Calculated properties

[G0W0@r2SCAN + r2SCAN relaxation energies] Pb2ZrTiO6 (R3m), Ir_Pb defect, site 3a, first coordination shell 9 × O, average site–O distance 2.77 Å (remark: a lower state may be missing; spin-orbit coupling matters here, and is left out; less sure for a partly filled d or f shell; the host's gap is unsure; not converged with the cell's size; not checked against measurements): (0/-1) acceptor level above the valence band = 1.85 eV
[r2SCAN on r2SCAN+rVV10 geometries] H:Si0.5Ge0.5(100)-(2×1) with both atoms of every dimer singly H-terminated, surface Ge atom (bonded to 2 H and 2 Si; 0.1 Å above the adsorbate-free surface's top heavy atom) beside intact adsorbed NH, areal coverage of 0.82 per square nanometer (remark: one random arrangement of the alloy; at best metastable, as a reacted form is lower; a bond of the surface opens): ground-state Bader charge of Ge = 0.37 e, net Bader charge of the core-ionized germanium atom, core-hole charge included = -0.06 e
[HISS] interstitial H near the interface of Al2O3 on cation-terminated In0.5Ga0.5As(001), 5.1 Å into the amorphous Al2O3 from interface 1, the upper cation-terminated (001) face of In0.5Ga0.5As against Al2O3, bonded to 1 O at charge +1, bonded to 2 Al at charge -1 (remark: one site in one model; shallow levels aren't counted; includes a wider rearrangement of the stack): charge state stable throughout the band gap of In0.5Ga0.5As = 1 e
[optB86b-vdW on r2SCAN geometries] Re (P63/mmc), vacancy-mediated migration of cadmium, on the Re sublattice, in a pair with one Re vacancy (remark: not checked against measurements): migration energy in the (001) plane = 1.81 eV, upper bound on the migration barrier for three-dimensional diffusion = 1.96 eV, highest transition-state energy among the impurity hops, referenced to the ground-state impurity–vacancy complex = 1.13 eV, binding energy of the solute–vacancy pair (positive values mean binding) = 0.37 eV
[rev-vdW-DF2] otherwise H-terminated Si(110), band of the wag of SiH2 bonded to Ge and Si (one mode per cell) at the reacting site after the step Si2H6(g) → Si2H5* + H* (at two bonded surface atoms (bare Si and bare Ge)), A_cell = 1.3 nm² (remark: not checked against measurements; the product may have lower forms): IR intensity per cell from the dynamic dipole normal to the surface = 71 km/mol
[HISS] vacancy on the C site near the SiO2-on-4H-SiC(1-100) interface, 0.2 Å into the 4H-SiC from interface 2, at a site bonded to 1 O + 3 Si, Fermi level at the VBM of 4H-SiC, against graphite (remark: one site in one model; the defect moves or rebonds away from this site; includes a wider rearrangement of the stack; not checked against measurements): defect formation energy in charge state +1 = -2.74 eV, defect formation energy in charge state 0 = -2.29 eV, defect formation energy in charge state -1 = 2.23 eV, defect formation energy in charge state -2 = 6.31 eV
[HSE06-D3(BJ)//r2SCAN+rVV10] GaF3(01-12) surface at its five-coordinated site, reaction Ga(C2H5)2* + F* + C2H6(g) → Ga(C2H5)3* + HF(g) at a top Ga atom (originally bonded to 5 F), A = 2.01 nm² per surface cell (remark: not checked against measurements; a state may be metastable): ligand uptake energy (negative = exothermic) = 1.63 eV
[r2SCAN+rVV10] HBr/GaN(10-10) (3.0 molecules nm⁻² adsorbed on the clean surface), A = 0.99 nm² per surface cell (remark: from a provisional projection): avg. ICOHP (Ga–N back bonds, intact), before modification, surface Ga binding 1 added Br = -6.69 eV, mean ICOHP of remaining gallium–nitrogen back bonds after the modification at surface Ga attached to 1 added Br = -5.48 eV
[binary-encounter-Bethe (BEB) theory on G0W0 levels//ωB97X-D3(BJ)] gaseous Cu(NH2)2, name: diamidocopper (remark: not checked against measurements): electron collisional ionisation rate coefficient in a Maxwellian plasma with kT_e = 2 eV = 3.8e-16 m³/s, electron collisional ionisation rate coefficient in a Maxwellian plasma with kT_e = 3 eV = 2.6e-15 m³/s, electron collisional ionisation rate coefficient in a Maxwellian plasma with kT_e = 5 eV = 1.4e-14 m³/s, electron collisional ionisation rate coefficient in a Maxwellian plasma with kT_e = 10 eV = 6.7e-14 m³/s
[HSE06] sphalerite (ZnS), P_S defect: P–S nearest-neighbour bond length for charge +1 = 2.22 Å, P off-site displacement, q = +1 = 0.59 Å, P–Zn nearest-neighbour bond length for charge 0 = 2.30 Å, P off-site displacement, q = 0 = 0.07 Å
[r2SCAN on HSE06 geometries] monoclinic HfO2 (P21/c), (Lu_Hf–Sn_Hf) defect complex, charge +1, spin 1, about C1 symmetry, nucleus: O with 3 Hf at 2.05 to 2.21 Å, 2.58 Å from the atom with the most spin (remark: in a test radical the isotropic part was over 25% off the all-electron value): a_iso(¹⁷O) = -10.8 MHz, ¹⁷O anisotropic hfi parameter (A∥ − a)/2 = -9.67 MHz
[r2SCAN-D4/SMD//B3LYP-D4] aqueous cleavage of the Si-Si bond of SiF3-SiH2PH2 (a cluster model of phosphorus-doped silicon) by F⁻, explicit solvation by 3 further H2O, 1 mol dm⁻³ etchant, by an associative mechanism (remark: this method missed its lab check): relative free energy ΔG of the adduct IM1 at 25 °C (separated reactants taken as zero) = -23.9 kJ/mol, Gibbs energy at 25 °C of the second transition state, where the silicon–oxygen bond forms, referenced to infinitely separated reactants = -6.4 kJ/mol, ΔG(separated reactants → adduct Int2) at 25 °C = -9.4 kJ/mol, Gibbs energy of the third transition state relative to the separated reactants (Si-Si breaks and 2 H transfers, 25 °C) = 37.5 kJ/mol, ΔG of the product complex vs. separated reactants (25 °C) = -132.6 kJ/mol
[r2SCAN+rVV10//rev-vdW-DF2] AlH(CH3) adsorbate on a NiAl(110) slab with Al/Ni termination and 3.7 preadsorbed C5H5 per nm², lateral cell area: 1.64 nm² (remark: the same calculation in rev-vdW-DF2 missed its lab check on clean surfaces; the clean surface's cell may differ in width): ΔΔE_ads vs. clean surface (positive = weaker binding) = 0.66 eV
[r2SCAN + T-matrix] zinc-blende GaSb, C_Ga defect, in the q = +1 charge state (remark: not checked against measurements; the defect's scattering is probably a little low; a charged defect's resonance can depend on the cell's size): lowest phonon resonance frequency (sharp or broad resonance) in the scattering phase shifts = 2.7 THz
[LAK with a full core hole on r2SCAN geometries] amorphous InGaZnO4 generated with a cooling rate of 270 K/ps, O atom (neighbours Zn at 1.97 Å (which has 4 O), In at 2.07 Å (5 O), Zn at 2.07 Å (4 O), In at 2.20 Å (5 O)), pristine, quenched model 5, 1 eV broadening, energies calibrated against the measured ZnO peak (remark: such values missed their lab check; a learned potential made the glass): O K-edge XANES onset energy at σ = 0.25 Mb = 531.83 eV, O K-edge absorption centroid position in the 528–548 eV window = 538.34 eV, E_peak (O K-edge XAS, peak 1 of 3) = 533.5 eV, O K-edge XAS peak position (peak 2 of 3) = 536.4 eV, hν at O K-edge XAS peak 3 of 3 = 543.6 eV
[rev-vdW-DF2] Ir(111) (clean surface), ordered monolayer of the alcohol C12H26O (R-OH → RO* + ½ H2, R = dodecyl), coverage 5.24 molecules nm⁻², 1 per surface cell (remark: not checked against measurements; a thicker slab probably binds a little more strongly): SAM formation energy per molecule vs the unfunctionalized surface and gas-phase precursor (negative if exothermic) = -0.88 eV, energy change per unit area on reaction of the gas with the uncoated surface (negative if energy is released) = -4.6 eV/nm²
[r2SCAN] a-Ga2O3, metal with the most spin at an O vacancy holding one H (charge 0; with one electron trapped on metals) (remark: not checked against measurements; a learned potential made the glass; this method's Ga and In couplings were 30 to 70% too small in two measured radicals; the isotropic part lacks core polarization; such forms are almost never the stable ones; some sites may ionize in a larger cell): isotropic ⁶⁹Ga hyperfine coupling (mean over the 8 sites where it's bonded to 4 O) = 2675 MHz
[rev-vdW-DF2] vacancy of In beside an adatom of H in free-standing monolayer InSe (remark: a lower bound, as the guest's own compounds aren't counted; not checked against measurements): formation energy of the neutral defect under In-rich conditions, with μ_H referenced to H2 gas = 1.80 eV, formation energy of the neutral defect under Se-rich conditions, with μ_H referenced to H2 gas = 0.91 eV
[rev-vdW-DF2] bare θ-TaN(0001), ending in Ta, ordered monolayer of the carboxylic acid C7H6O2 (R-COOH → RCOO* + ½ H2, R = phenyl), 3.36 molecules per nm², 1 per cell (remark: this kind of calculation missed its lab check; a carboxylate has bent over, and binds through its carbon too): height of the monolayer's topmost atom above that of the uncoated surface, excluding hydrogen atoms = 5.6 Å
[BEEF-vdW on rescaled rev-vdW-DF2 geometries] N migration toward the Al-terminated (110) face of Al3Ti from below, nitrogen at 1.4 atoms per nm², moving from its lowest energy minimum at depths of 2.15 to 5 Å to its lowest at depths up to 2.15 Å (remark: not checked against measurements): overall activation barrier E_a (not ZPE-corrected) = 1.16 eV
[r2SCAN+rVV10//rev-vdW-DF2] reaction MoH2(EtCp)2* → MoH2(cyclo[C(CH2CH2)CHCHCHCH])(EtCp)* + H* on Mo(110) precovered with 9.1 CO per nm², lateral cell area: 1.75 nm² (remark: the same calculation in rev-vdW-DF2 missed its lab check on clean surfaces' barriers; the barrier may be far too high, as the path may not begin at the reactant's lowest pose): apparent activation barrier, referenced to the gas-phase reactant = -1.05 eV, transition-state energy relative to that on the clean surface, both referenced to the gas phase = 3.45 eV
[harmonic transition-state theory on optB88-vdW//rev-vdW-DF2] reaction Ti(CH3CH(CH3)O)4* → Ti(CH3CH(CH3)O)3(CH3C(CH3)O)* + H* on Si-terminated C54-TiSi2(111) precovered with 13.2 H per nm², lateral cell area: 1.82 nm² (remark: the same calculation in rev-vdW-DF2 missed its lab check on clean surfaces' barriers; the layer has a lower arrangement that the search missed; the surface itself rearranges; the layer rearranges into a higher form than its reference, and a lower one may exist; the search may have missed a lower arrangement of the layer; may include a further rebuilding of the surface; may be too fast, as any rise to the separated fragments isn't counted): base-10 logarithm of the reaction probability per incident gas molecule at 300 °C, if not blocked by the layer = -3.8
[r2SCAN] amorphous In-Ga-O with In:Ga = 1:1, Ga atom (bonded to 4 O; 3.60 Å from the defect) at an O vacancy with one H 2.1 Å away (charge -1; as H on metal; the missing O was bonded to 3 Ga; the metals nearest to the vacant site are Ga at 1.7 Å, In at 1.7 Å, Ga at 2.7 Å, Ga at 3.3 Å and Ga at 3.4 Å) (remark: not checked against measurements; a learned potential made the glass; metals trap two of the electrons, and in HSE06 such forms are almost never as stable as charge +1; includes a lasting rearrangement of the glass; without the cell's charged background, about 0.2 eV higher per unit of positive charge; with the core hole its sign may differ): initial-state Ga 1s core-level binding energy shift relative to the Ga average in the defect-free film = 0.48 eV, change in the atom's initial-state Ga 1s binding energy on introducing the defect = 0.34 eV
[r2SCAN with semicore states] a-InGaZnO (In:Ga:Zn = 1:4:1), O atom (bonded to 1 In and 2 Ga at 1.87 to 2.15 Å), melt-quench model no. 5, without defects (remark: such values missed their lab check; a learned potential made the glass): C_Q(¹⁷O) = 3.25 MHz